{"compound": "hexagonal BaGa12O19", "space_group": "No. 186", "method": "r2SCAN", "static dielectric constant": 13.3}
{"compound": "tetragonal La3Si6N11", "space_group": "No. 100", "method": "r2SCAN", "static dielectric constant": 14.1}
{"compound": "monoclinic KAsSe2", "space_group": "No. 9", "method": "r2SCAN and r2SCAN+rVV10", "static dielectric constant": 7.9}
{"compound": "monoclinic ZnSiO3 pyroxene", "method": "r2SCAN", "static dielectric constant": 8.2}
{"compound": "rhombohedral InSiTe", "space_group": "No. 166", "method": "r2SCAN and r2SCAN+rVV10", "static dielectric constant": 11.1}
{"compound": "wurtzite-derived orthorhombic ZnSnN2", "space_group": "No. 33", "method": "r2SCAN", "static dielectric constant": 12.6}
{"compound": "rock salt RbF", "method": "r2SCAN", "static dielectric constant": 6.1, "experimental value": "static permittivity 6.48 (NaCl type)"}
{"compound": "orthorhombic AgAuSe", "space_group": "No. 63", "method": "r2SCAN", "static dielectric constant": 11.0}
{"compound": "langasite Ba3Fe3TaSi2O14", "method": "r2SCAN+U and HSE06", "static dielectric constant": 13.5}
{"compound": "monoclinic Ba2SrY2Cu2PtO10", "space_group": "No. 12", "method": "r2SCAN and HSE06", "static dielectric constant": 14.7}
{"compound": "orthorhombic Ca3Mn2O7", "space_group": "No. 36", "method": "r2SCAN+U and PBEsol+U", "static dielectric constant": 25.1}
{"compound": "trigonal BiCrTeO6", "space_group": "No. 163", "method": "r2SCAN+U and HSE06", "static dielectric constant": 22.0}
{"compound": "rhombohedral CdAl4P4Se", "space_group": "No. 160", "method": "r2SCAN", "static dielectric constant": 9.7}
{"compound": "trigonal BaCrAsO6", "space_group": "No. 149", "method": "r2SCAN+U and HSE06", "static dielectric constant": 14.1}
{"compound": "monoclinic ordered ZnGeAs0.5P1.5", "space_group": "No. 5", "method": "r2SCAN", "static dielectric constant": 12.8}
{"compound": "monoclinic Sr3P3N7", "space_group": "No. 13", "method": "r2SCAN", "static dielectric constant": 12.6}